DFT results

GGA-PBEsol gives cubic TaZn$_3$ intermetallic in Pm-3m a calculated E$_g$ of 0.00 eV.
SCAN predicts that Li5PSe in P4/mmm (remark: doubtful) has a harmonic mean of the directional hole effective masses of 0.480 m_e.
PET-MAD-S 1.6 (machine-learned potential) gives Ag2HgSiSSe3 in Cm a bulk modulus of 46 GPa.
r²SCAN-L gives monoclinic TaNb$_2$CN$_2$ in Cm a D(E) averaged from about 0.2 eV below to about 0.2 eV above E$_F$ of 0.482 states/eV per atom.
GGA-PBEsol predicts that tetragonal MgZnSe$_2$ (magnesium zinc selenide) in P-4m2 (+2.25% biaxial strain parallel to (001), zero out-of-plane strain) has a strain energy E$_s$ of 7.592 meV per atom and a direction-averaged in-plane stress σ$_{ip}$ (positive for tension) of 2.430 GPa.
r²SCAN gives Y4O in Pm-3m (on the lattice of La4O) a D(E) averaged from about 0.2 eV below to about 0.2 eV above E$_F$ of 1.634 states/eV per atom.
HSE predicts that tetragonal CaRhSiN in P4/nmm has a calculated E$_g$ of 0.00 eV.
HSE12s gives tetragonal MgAg$_2$Cu intermetallic in I4/mmm an elastic Debye temperature θ$_D$ of 244.5 K.